First-principles data

Task: estimate the r2SCAN+rVV10 result for BaSrSi (space group F-43m).
Answer: volume 40 Å³ per atom

Task: estimate the r²SCAN result for monoclinic Zn2TiGeN4 (space group Pc, No. 7).
Answer: density 5.46 g/cm³, energy above competing phases 17 meV/atom and cohesive energy 4.52 eV/atom

Q: What does Boltzmann equation in r2SCAN+rVV10 give for αII-VO(PO4)?
A: The share of the lattice thermal conductivity that is tunnelling between modes at 300 K by the Boltzmann equation in r2SCAN is 3.35 %, the ratio of the best direction's lattice thermal conductivity to the worst's at 300 K by the Boltzmann equation in r2SCAN is 3.46, the lattice thermal conductivity in its worst direction at 300 K by the Boltzmann equation in r2SCAN is 3.86 W/(m K), the mean width of the phonons, as a share of their frequency, at 300 K by the Boltzmann equation in r2SCAN is 1.37 % and the mean lattice thermal conductivity in r2SCAN with dispersion forces at 300 K is 10.2 W/(m K).

Q: What does strained cells' stresses (r2SCAN+rVV10) give for tetragonal ordered Cd0.5Zn0.5Sb2 (space group P41, No. 76) (temperature: 600, bands: hse06, carriers: electrons, doping: 19)?
A: The longitudinal modulus, as AMSET was given it is 70 GPa.

Q: What does r2SCAN, harmonic give for rhombohedral AcHO (space group R-3m, No. 166)?
A: The lowest optical phonon at Γ (negative if imaginary) by r2SCAN is 76 cm⁻¹, the highest phonon at Γ without the LO shift by r2SCAN is 881 cm⁻¹, the lowest phonon among the waves that double the cell (negative if imaginary) by r2SCAN is 37 cm⁻¹, the most imaginary phonon (negative, or 0 if there is none) by r2SCAN is 0 cm⁻¹, the top of the phonon spectrum by r2SCAN is 1016 cm⁻¹ and the mean phonon frequency by r2SCAN is 415 cm⁻¹.

Task: estimate the r²SCAN result for trigonal TaWC (space group P3m1, No. 156).
Answer: volume 13 Å³ per atom

Task: estimate the HSE06 result for Ge2TeSe (space group R3m).
Answer: computed band gap 0.8 eV

Q: What does ensemble Monte Carlo (on r2SCAN's valleys corrected by HSE06) give for cubic ordered ZnTe0.25Se0.75 (space group P-43m, No. 215)?
A: The mean velocity of electrons over their first 50 nm at 100 kV/cm is 3.21 10⁷ cm/s and the drift velocity of electrons at 100 kV/cm is 0.88 10⁷ cm/s.

Task: estimate the r2SCAN+rVV10 result for YAlH6 (space group R-3m).
Answer: formation energy -0.4 eV per atom

Q: What does r²SCAN give for orthorhombic SiB2O5 (space group C2221, No. 20)?
A: The volume is 14 Å³ per atom.

Task: estimate the r²SCAN result for monoclinic AgCuIn2S4 (space group Pc, No. 7).
Answer: formation energy -0.6 eV per atom

Q: What does HSE06+D3 give for rhombohedral ordered Sn0.5Si0.5F3 (space group R-3m, No. 166)?
A: The computed band gap is 6.5 eV.

Task: estimate the r²SCAN result for orthorhombic V3BeN (space group Cmcm, No. 63).
Answer: formation energy -0.8 eV per atom

Q: What does r²SCAN give for ScAl14N15 (space group Cmc21)?
A: The magnetic moment is 0.0 μB per atom.

Q: What does r2SCAN+rVV10 give for a (023)-oriented surface of orthorhombic Ba2MgAsP (space group Cmc21, No. 36) (remark: may be polar)?
A: The surface energy is 0.8 J/m².

Task: estimate the a learned potential, quasi-harmonic to first order, on a structure that the potential relaxed and DFT didn't result for cubic Ca6Al7O16 (space group I-43d, No. 220).
Answer: mean linear thermal expansion at 300 K by a learned potential 5.0 10⁻⁶/K, mean linear thermal expansion from 300 to 1000 K by a learned potential 6.5 10⁻⁶/K, mean Grüneisen parameter at 300 K by a learned potential 0.78, thermal pressure coefficient at 300 K by a learned potential 1.56 MPa/K, thermal expansion along a at 300 K by a learned potential 5.0 10⁻⁶/K and thermal expansion along b at 300 K by a learned potential 5.0 10⁻⁶/K

Task: estimate the r²SCAN result for tetragonal Si2BAsO8 (space group P-4, No. 81).
Answer: shear modulus 36 GPa and Young's modulus 82 GPa

Task: estimate the r²SCAN result for orthorhombic NaPtRhO4 (space group Pmmn, No. 59).
Answer: volume 13 Å³ per atom

Task: estimate the AMSET without the carriers' screening of phonons (r2SCAN's bands fitted to HSE06's, with spin-orbit coupling) result for Y3InTe6 (space group Cmc21) (temperature: 900, bands: hse06, carriers: holes, doping: 19).
Answer: Seebeck coefficient with 10¹⁹ holes per cm³ at 900 K by AMSET 422 μV/K, peak power factor with holes at 900 K by AMSET 6.3 μW/(cm K²), peak power factor with holes at 900 K by AMSET along the best axis 10.0 μW/(cm K²), ratio of the best axis's peak power factor with holes at 900 K by AMSET to the worst axis's at that doping 2.7 and peak figure of merit with holes at 900 K for an assumed lattice 0.47

Task: estimate the G₀W₀@r2SCAN result for monoclinic Dy2ScAlO6 (space group P21/c, No. 14) (gap: G0W0) (remark: 4f levels left out).
Answer: computed least direct gap by G0W0, before the exciton 7.49 eV

Task: estimate the r2SCAN+rVV10 result for orthorhombic Li2GeSe3 (space group Imm2, No. 44).
Answer: density 3.87 g/cm³, energy above competing phases 13 meV/atom and cohesive energy 3.44 eV/atom

Q: What does r²SCAN give for cubic Gd2Ge2O7 (space group Fd-3m, No. 227)?
A: The density is 7.58 g/cm³, the energy above competing phases is 10 meV/atom and the cohesive energy is 6.02 eV/atom.
Experiment gives Gd2Ge2O7 (phase not stated) a density of 6.7 g/cm³.

Task: estimate the r²SCAN result for rhombohedral Ca2Hf2ON3 (space group R-3m, No. 166).
Answer: density 8.06 g/cm³, energy above competing phases 116 meV/atom, cohesive energy 6.35 eV/atom and states at Fermi level 0.17 per eV per atom

Q: What does phonons at Γ and the response to a field (r2SCAN+rVV10) give for sulvanite-type Cu3VTe4 (temperature: 600, bands: hse06, carriers: electrons, doping: 19)?
A: The static permittivity, as AMSET was given it is 11.4 and the polar phonon's effective energy is 13 meV.

Task: estimate the HSE06 result for Se11S (space group C2).
Answer: computed band gap 1.7 eV

Task: estimate the r2SCANh, of the electrons alone, at long wavelengths result for Rb4NaLu3Ta2O12 (space group P21212).
Answer: refractive index 1.775 and birefringence 0.156

Task: estimate the r²SCAN result for wurtzite SiC (carriers: holes, per-atom: 0.05).
Answer: superconducting temperature with 0.05 holes per atom in r2SCAN 0.0 K, superconducting temperature by anisotropic theory with 0.05 holes per atom in r2SCAN 0.0 K, electron-phonon coupling λ with 0.05 holes per atom in r2SCAN 0.24 and logarithmic mean energy of the phonons that couple with 0.05 holes per atom in r2SCAN 57.1 meV
In experiments on SiC (phase not stated), the superconducting temperature is 1.5 K (heavily aluminium-doped).

Task: estimate the r2SCAN+rVV10 result for TmTh2Pt2AgSn3 (space group P3m1).
Answer: volume 25 Å³ per atom

Q: What does r2SCAN+rVV10 give for rhombohedral HgGa2S2 (space group R-3m, No. 166)?
A: The bulk modulus is 30 GPa.

Q: What does r²SCAN give for tetragonal CaLa2O4 (space group I-42d, No. 122)?
A: The volume is 15 Å³ per atom.

Task: estimate the r2SCAN+U result for triclinic SrNi7Co6O18 (space group P-1, No. 2).
Answer: shear modulus 93 GPa and Young's modulus 236 GPa

Task: estimate the strained cells' levels (r2SCAN, without spin-orbit coupling) result for monoclinic AgAuSiSe3 (space group P21/c, No. 14).
Answer: electrons' deformation potential 1.9 eV